Simulation summary

an isolated pair of neutral P and Zn atoms (lowest electronic state found, head-on collision, by centre-of-mass energy) was studied in scalar-relativistic Hartree-Fock (remark: not checked against measurements), where its minimum internuclear distance at a collision energy of 1 eV equals 2.015 Å, its minimum internuclear distance at a collision energy of 3 eV equals 1.800 Å, its minimum internuclear distance at a collision energy of 10 eV equals 1.491 Å, its minimum internuclear distance at a collision energy of 30 eV equals 1.197 Å, its minimum internuclear distance at a collision energy of 100 eV equals 0.902 Å and its minimum internuclear distance at a collision energy of 300 eV equals 0.691 Å.